Simulation summary

Crystal, Symmetry, Case, Functional, Remark, Result
4H-SiC, -, "O interstitial paired with a Si vacancy defect (O_i–Vac_Si), Si_h site, net magnetic moment 0 μB when the charge is 0 and 1 μB when it is -1", HISS, the same atoms are lower as another defect; the spin is unsure; may be a broken-symmetry spin state; such values missed their lab check, "spectral width of the emission at T = 0 K (e⁻ capture, initial q = 0) 0.35 eV; emission bandwidth at 0 K for hole capture by a center of charge -1 0.42 eV"
C, Fd-3m, "substitutional Sc (Sc_C), spin-polarized, total moment 0 μB at charge state +1 and 1 μB at charge state 0", DD-r2SCAN, the spin is unsure; may be a broken-symmetry spin state; such values missed their lab check, "spectral width of the emission at T = 0 K (e⁻ capture, initial q = +1) 0.24 eV; emission bandwidth at 0 K for hole capture by a center of charge 0 0.24 eV"